{"compound": "amorphous SiO2 surface with an OH density of 4.1 nm⁻²", "system": "reaction O-H* + Ru(EtCp)(NC4H4) → O-Ru(EtCp)* + pyrrole (Ru(EtCp)(NC4H4) = (ethylcyclopentadienyl)(pyrrolyl)ruthenium), in-plane cell area 1.45 nm²", "method": "r²SCAN+rVV10", "remark": "one patch of a glass that a learned potential made; the slab has a lower form", "TS imaginary frequency (lower bound) [cm⁻¹]": 79, "ZPE contribution to the energy of the transition state measured from the separated reactants [eV]": 0.01}